First-principles data

Within r²SCAN, Te substituting for P (site 2 of 3) in GaAlNP (space group Cm) (1 in 9) is found to have an energy of substitution of 2.4 eV.
A Bi atom occupying an As lattice site (next to 1 Al and 3 Ga) in ordered Ga0.625Al0.375As (space group P-4m2, #115) (1 in every 32 substituted) was studied in GGA-PBEsol, where its energy of substitution equals 1.2 eV.
Pd substituting for Pt in CoPt3 (space group Pm-3m) (1 in 24) was studied in r²SCAN, where its energy of substitution equals 0.1 eV.
Within r²SCAN+SOC, a Cd atom occupying a Ga lattice site (site 1 of 3) in Y2AuZn3Ga4 (space group C222, #21) (1 in every 12 substituted) (remark: doubtful: it includes the strain energy of another functional's geometry) is found to have an energy of substitution of 0.4 eV.
A Zn atom occupying a Cu lattice site (next to 6 Cu and 6 Ti) in TiCuAl2 (space group R-3m, #166) (1 in every 8 substituted) was studied in r²SCAN, where its energy of substitution equals -0.3 eV.
Sn substituting for Ti in TiAl2 (space group I41/amd) (1 in 8) was studied in HSE, where its energy of substitution equals 2.9 eV.
Within r²SCAN+rVV10, Ag substituting for Ni (next to 12 Ni) in CrNi7 (space group Fm-3m) (1 in 28) (remark: doubtful: it includes the strain energy of another functional's geometry) is found to have an energy of substitution of 1.1 eV.
Within GGA-PBEsol, a Ga atom occupying a Hg lattice site (site 6 of 7) in Hg7Se3Te4 (space group Cm, #8) (1 in every 21 substituted) is found to have an energy of substitution of -0.2 eV.
A Mn atom occupying a Co lattice site in Ca2CoC2N2 (space group C2/c, #15) (1 in every 4 substituted) was studied in r²SCAN, where its energy of substitution equals -0.6 eV.
Within r²SCAN, a Ti atom occupying a Fe lattice site in epsilon-iron monosilicide (space group P213, #198) (1 in every 16 substituted) (remark: doubtful) is found to have an energy of substitution of -0.2 eV.
Within BEEF-vdW, an Y atom occupying a Lu lattice site in LuAuAl (space group P31m, #157) (1 in every 9 substituted) (remark: doubtful: it includes the strain energy of another functional's geometry) is found to have an energy of substitution of -0.2 eV.
Within HSE, Cd substituting for Ca in SrCaRh2Ge2 (space group P4mm) (1 in 4) is found to have an energy of substitution of 1.1 eV.